First-principles data

PBEsol on HSE06 geometries run on aluminum nitride, Ca–B complex (CaAl–BAl), charge +1, spin 1, about C1 symmetry, nucleus: Al with 4 N at 1.83 to 1.91 Å, 1.91 Å from the atom with the most spin finished: aluminum-27 nuclear quadrupole coupling eQV_zz/h = 5.58 MHz, net spin within the atom's Voronoi cell = 0.002 electrons